First-principles data

Within RPBE+D4, Mg substituting for Al at the coincidence interface of Al-terminated θ-CuAl2(001) with two sheets of graphene (one solute atom per 1.08 nm², matched at 3:20 surface cells, rotated by 15°, graphene strained by 3.5% and -0.4%) (remark: not checked against measurements; an idealized interface, with no sites tried inside the graphene; its dispersion energy is unsure; its electronic state is unsure) is found to have an impurity segregation energy at the most favourable site with respect to a substitutional lattice site in bulk CuAl2 (negative = exothermic) of -0.99 eV.
Within DFT-r2SCAN, Al-site Sn at the symmetric tilt grain boundary with (112) boundary plane and [1-10] tilt axis in θ-CuAl2 (substituting for Al 3.1 Å from the boundary plane, one solute atom per 0.83 nm²) (remark: not checked against measurements) is found to have a solute binding energy relative to a substitutional site in bulk CuAl2, negative if bound of 0.01 eV.